Calculated properties

According to HSE06@PBE, β-Ga2Se3(0 1 0) [Cc] (12.0 Å thick) has a theoretical direct band gap of 2.110 eV. Measurements on bulk Ga2Se3 (β, Cc) find a band gap of 1.98 eV (300 K, electrical).

According to MEAM (force field), CoAl6 [C2/m] has a wavenumber of the lowest-lying optical phonon at the Brillouin zone centre (negative if imaginary) of 125.2 1/cm.

At the LDA level, a sheet of PtNiSe2 [R3m] (1 layer) shows a density of states within about 0.2 eV of the Fermi energy of 0.648 states/eV per atom.

According to LDA, a sheet of CdI2-type GeI2 [P-3m1] (4 layers) has a me* of 0.20 m_e.

At the PBE level, the B_C defect in β-Mn-type Mo3Al2C (substituted fraction x = 1/4) (remark: doubtful: it includes the strain energy of another functional's geometry) shows an energy of substitution of -0.16 eV.

At the PBE level, the (110) surface of PdAu [Pm-3m] (11.4 Å film) shows a WF of 5.29 eV.

According to r2SCAN, the H_i^0 defect in C15 SrPt2 (supercell size: 24 atoms) has a maximum atomic displacement in the host lattice of 0.134 Å.

According to r²SCAN+D3(BJ), a free-standing 2D crystal of ordered SnS1.5Se0.5 [C2/m] (1 ML) has a formation enthalpy of -0.49 eV/atom.

At the EAM (force field) level, the (010) surface of TaMo [Cmmm] (11.6 Å film) shows a surface energy γ of 2.15 J m-2.

At the PET-OMat-S (machine-learned potential) level, In4Y2ScAlN8 [P3m1] shows a V/N of 15.8 A^3/atom.

According to HSE06@PBE, the (110) surface of chalcopyrite ZnSnP2 [I-42d] (8.0 Å film) has a theoretical band gap of 1.32 eV. Measurements on ZnSnP2 (chalcopyrite, I-42d) find a band gap of 1.45 eV (300 K, direct, undoped).

At the r2SCAN level, SrAl4 [I4/mmm] shows a density of states within about 0.4 eV of the Fermi energy of 0.252 states/eV per atom.